DFT results

Formula	Symmetry	System	Theory	Remark	Lattice thermal conductivity κL of an individual 100 nm crystallite along the a axis [W m⁻¹ K⁻¹]	κL along b in a single 100 nm grain [W m⁻¹ K⁻¹]	κL ∥ c (within one 100 nm grain) [W m⁻¹ K⁻¹]
Ge₂Se₃	R3̄m	at T = 300 K	r²SCAN+rVV10	metallic, and in good metals electrons carry most of the heat; the lattice part leaves out scattering by electrons, so may be too high	3.3	3.3	0.47
Ca2TeO5	C2/c	at 300 K	r²SCAN	-	3.2	2.9	4.2
BaMoSbO6	P312	at 300 K	r²SCAN+U	-	3.2	3.2	1.4
Y2Si2O7	Pnma	at 300 K	r²SCAN	-	3.2	4.3	3.9